{"compound": "dehydrated amorphous SiO2 surface exposing strained silicon atoms and bearing 1.4 free OH groups per square nanometer", "system": "B atom (in BCl2; bonded to 2 Cl, and to O of the surface) of reacted BCl3 (split into BCl2 (on O) and Cl (on Si)), coverage 0.69 per nm²", "method": "PBEsol ΔSCF on r2SCAN+rVV10 geometries", "remark": "its lab check passed, but had no case like this; one small patch, and a learned potential made the glass; the surface is metastable, as it has a lower form; other products may be lower", "core-level B 1s binding energy (from the vacuum level of the adsorbate-free surface, calibrated to one measured line) [eV]": 199.19}
{"compound": "clean MgO(100)", "system": "B atom (bonded to 3 Cl, and to O of the surface) of intact adsorbed BCl3, coverage 0.71 per nm²", "method": "HSE06 ΔSCF on r2SCAN+rVV10 geometries", "remark": "its lab check passed, but had no case like this; a bond of the surface opens", "core-level B 1s binding energy (from the vacuum level of the adsorbate-free surface, calibrated to one measured line) [eV]": 197.28}
{"compound": "amorphous Al2O3 surface with OH at an areal density of 7.2 nm⁻²", "system": "B atom (bonded to 3 C, and to O of the surface) of intact adsorbed BMe3, coverage 0.90 per nm²", "method": "PBEsol ΔSCF on r2SCAN+rVV10 geometries", "remark": "its lab check passed, but had no case like this; one small patch, and a learned potential made the glass; the surface is metastable, as it has a lower form", "core-level B 1s binding energy (from the vacuum level of the adsorbate-free surface, calibrated to one measured line) [eV]": 194.04}
{"compound": "adsorbate-free Ir (111) facet", "system": "B atom (in C2H6B; bonded to 2 C, and to 3 Ir of the surface) of reacted BMe3 (split into C2H6B (on Ir) and CH3 (on Ir)), coverage 0.98 per nm²", "method": "RPBE ΔSCF on r2SCAN+rVV10 geometries", "remark": "its lab check passed, but had no case like this; other products may be lower", "core-level B 1s binding energy (from the Fermi level, calibrated to one measured line) [eV]": 188.75}
{"compound": "clean RuAl(110)", "system": "B atom (bonded to 3 Cl) of intact adsorbed BCl3, coverage 1.00 per nm²", "method": "PBEsol ΔSCF on r2SCAN+rVV10 geometries", "remark": "its lab check passed, but had no case like this; at best metastable, as a reacted form is lower", "core-level B 1s binding energy (from the Fermi level, calibrated to one measured line) [eV]": 191.72}
{"compound": "hydroxylated monoclinic HfO2(-111), with 2.3 terminal OH and 2.3 bridging OH per nm²", "system": "B atom (bonded to 3 Cl, and to O of the surface) of intact adsorbed BCl3, coverage 0.76 per nm²", "method": "r2SCAN ΔSCF on r2SCAN+rVV10 geometries", "remark": "its lab check passed, but had no case like this; a bond of the surface opens", "core-level B 1s binding energy (from the vacuum level of the adsorbate-free surface, calibrated to one measured line) [eV]": 197.87}
{"compound": "bare Mo(110)", "system": "B atom (in BCl2; bonded to 2 Cl, and to 3 Mo of the surface) of the adsorbed product of the step BCl3 → BCl2* + Cl*, coverage 0.89 per nm²", "method": "r2SCAN ΔSCF on r2SCAN+rVV10 geometries", "remark": "its lab check passed, but had no case like this; the product may have lower forms", "core-level B 1s binding energy (from the Fermi level, calibrated to one measured line) [eV]": 189.66}
{"compound": "pristine (010) facet of Pnma NiSi (smallest lattice constant b)", "system": "B atom (in B2H5; bonded to 3 H and B, and to Si and Ni of the surface) of reacted B2H6 (split into B2H5 (on Ni and Si) and H (on Si)), coverage 0.89 per nm²", "method": "RPBE ΔSCF on r2SCAN+rVV10 geometries", "remark": "its lab check passed, but had no case like this; the thin slab distorts; the surface is metastable, as it has a lower form; other products may be lower", "core-level B 1s binding energy (from the Fermi level, calibrated to one measured line) [eV]": 190.12}
{"compound": "gaseous triisopropoxyborane (B(OiPr)3)", "system": "B atom (bonded to 3 O), isolated molecule", "method": "PBEsol ΔSCF on r2SCAN+rVV10 geometries", "core-level B 1s binding energy (from the vacuum level, calibrated to one measured line) [eV]": 197.41, "core-level B 1s binding-energy shift (relative to B bonded to 3 Cl in gaseous BCl3) [eV]": -2.57}
{"compound": "bare Si(100) in the p(2×2) buckled-dimer reconstruction", "system": "B atom (in BF2; bonded to 2 F, and to Si of the surface) of reacted BF3 (split into BF2 (on Si) and F (on Si)), coverage 0.85 per nm²", "method": "r2SCAN ΔSCF on r2SCAN+rVV10 geometries", "remark": "its lab check passed, but had no case like this; other products may be lower; less sure, as electrons probably drifted into a level that the hole pulls down", "core-level B 1s binding energy (from the vacuum level of the adsorbate-free surface, calibrated to one measured line) [eV]": 197.39}
{"compound": "adsorbate-free Rh (111) facet", "system": "B atom (in BCl2; bonded to 2 Cl, and to 2 Rh of the surface) of reacted BCl3 (split into BCl2 (on Rh) and Cl (on Rh)), coverage 1.01 per nm²", "method": "RPBE ΔSCF on r2SCAN+rVV10 geometries", "remark": "its lab check passed, but had no case like this; other products may be lower", "core-level B 1s binding energy (from the Fermi level, calibrated to one measured line) [eV]": 190.23}
{"compound": "β-Si3N4(0001) with 6.0 NH2 and 6.0 NH per nm²", "system": "B atom (bonded to 3 Cl, and to N of the surface) of intact adsorbed BCl3, coverage 0.67 per nm²", "method": "PBEsol ΔSCF on r2SCAN+rVV10 geometries", "remark": "its lab check passed, but had no case like this", "core-level B 1s binding energy (from the vacuum level of the adsorbate-free surface, calibrated to one measured line) [eV]": 196.60}
{"compound": "h-BN on monolayer MoS2", "system": "mean line of the regular B atoms inside the h-BN in a stack", "method": "r2SCAN ΔSCF on HSE06+D3(BJ) geometries", "remark": "one small model of the interface", "core-level B 1s binding energy (from the valence band maximum of monolayer MoS2, calibrated to one measured line) [eV]": 189.01}
{"compound": "bare C54-TiSi2(001)", "system": "B atom (bonded to 3 F, and to Si of the surface) of intact adsorbed BF3, coverage 0.64 per nm²", "method": "r2SCAN ΔSCF on r2SCAN+rVV10 geometries", "remark": "its lab check passed, but had no case like this; the thin slab distorts; the surface is metastable, as it has a lower form", "core-level B 1s binding energy (from the Fermi level, calibrated to one measured line) [eV]": 192.45}
{"compound": "adsorbate-free Cu (111) facet", "system": "B atom (bonded to 3 Br, and to 3 Cu of the surface) of intact adsorbed BBr3, coverage 1.14 per nm²", "method": "PBEsol ΔSCF on r2SCAN+rVV10 geometries", "remark": "its lab check passed, but had no case like this; at best metastable, as a reacted form is lower", "core-level B 1s binding energy (from the Fermi level, calibrated to one measured line) [eV]": 191.59}
{"compound": "(2×2)-O/Ru(0001) (0.25 ML, hcp hollow)", "system": "B atom (in BCl2; bonded to 2 Cl, and to O of the surface) of reacted BCl3 (split into BCl2 (on O and Ru) and Cl (on Ru)), coverage 0.99 per nm²", "method": "RPBE ΔSCF on r2SCAN+rVV10 geometries", "remark": "its lab check passed, but had no case like this; other products may be lower", "core-level B 1s binding energy (from the Fermi level, calibrated to one measured line) [eV]": 191.52}
{"compound": "(0001) face of SiC (4H polytype) bearing one OH per uppermost Si atom", "system": "B atom (bonded to 3 F, and to O of the surface) of intact adsorbed BF3, coverage 1.02 per nm²", "method": "r2SCAN ΔSCF on r2SCAN+rVV10 geometries", "remark": "its lab check passed, but had no case like this; an idealized termination", "core-level B 1s binding energy (from the vacuum level of the adsorbate-free surface, calibrated to one measured line) [eV]": 199.40}
{"compound": "bare TiN(100)", "system": "B atom (bonded to 3 Cl, and to N of the surface) of intact adsorbed BCl3, coverage 0.86 per nm²", "method": "RPBE ΔSCF on r2SCAN+rVV10 geometries", "remark": "its lab check passed, but had no case like this", "core-level B 1s binding energy (from the Fermi level, calibrated to one measured line) [eV]": 193.01}
{"compound": "gaseous borane (BH3)", "system": "B atom (bonded to 3 H), isolated molecule", "method": "HSE06 ΔSCF on r2SCAN+rVV10 geometries", "core-level B 1s binding energy (from the vacuum level, calibrated to one measured line) [eV]": 197.69, "core-level B 1s binding-energy shift (relative to B bonded to 3 Cl in gaseous BCl3) [eV]": -2.29}
{"compound": "gaseous triethoxyborane (B(OEt)3)", "system": "B atom (bonded to 3 O), isolated molecule", "method": "HSE06 ΔSCF on r2SCAN+rVV10 geometries", "core-level B 1s binding energy (from the vacuum level, calibrated to one measured line) [eV]": 197.52, "core-level B 1s binding-energy shift (relative to B bonded to 3 Cl in gaseous BCl3) [eV]": -2.46}
{"compound": "Ge(100)-(2×1) slab with one OH at the same end of every dimer in a row and one H at the opposite end", "system": "B atom (in BCl2; bonded to 2 Cl, and to O of the surface) of the adsorbed product of the step O-H* + BCl3 → O-BCl2* + HCl, coverage 0.78 per nm²", "method": "r2SCAN ΔSCF on r2SCAN+rVV10 geometries", "remark": "its lab check passed, but had no case like this; the product may have lower forms; less sure, as electrons probably drifted into a level that the hole pulls down", "core-level B 1s binding energy (from the vacuum level of the adsorbate-free surface, calibrated to one measured line) [eV]": 197.27}